First-principles data

## monoclinic Pd<sub>4</sub>PtCu (P2/m)
r²SCAN results
magnitude of m<sub>s</sub>(Pd) with SOC: 0.16 Bohr magnetons
magnitude of m<sub>s</sub>(Pt) with SOC: 0.16 Bohr magnetons
net μ<sub>spin</sub> (SOC): 0.75 μB per formula unit

## tetragonal La<sub>2</sub>Ir<sub>4</sub>GaP<sub>3</sub> (P-4m2)
r²SCAN results
bulk modulus B<sub>0</sub>: 181 GPa